Calculated properties

formula & symmetry & functional & result & measured \\
\hline
CuMg$_{4}$O$_{5}$ & C2/m & r2SCAN+U & calculated minimum direct energy gap 2.07 eV & - \\
gamma-trisilicon tetranitride & Fd-3m & hybrid DFT (HSE06) & calculated minimum direct energy gap 4.80 eV & band gap = 4.8 eV (c (cubic)) \\
AcNb$_{3}$O$_{9}$ & Pna2$_{1}$ & hybrid DFT (HSE06) & calculated minimum direct energy gap 3.67 eV & - \\
LiIn$_{2}$AsTeSe & Imm2 & hybrid DFT (HSE06) & calculated minimum direct energy gap 1.13 eV; calculated E$_{g}$ (with SOC) 1.03 eV & - \\
LaCuO3 & R-3c & hybrid DFT (HSE06) & calculated minimum direct energy gap 2.35 eV; calculated E$_{g}$ (with SOC) 1.73 eV & - \\
Mg$_{3}$N$_{4}$W & Pmn2$_{1}$ & hybrid DFT (HSE06) & calculated minimum direct energy gap 4.46 eV; calculated E$_{g}$ (with SOC) 4.45 eV; crystallographic density D$_{x}$ 5.04 g/cc; signed distance to the hull of all other phases (positive above) 28 meV atom⁻¹ & - \\
Lu6Mg5Ge5O24 & I-42d & hybrid DFT (HSE06) & calculated minimum direct energy gap 5.06 eV & - \\
MoO(OH) & I4/m & r2SCAN+U & calculated minimum direct energy gap 1.45 eV & - \\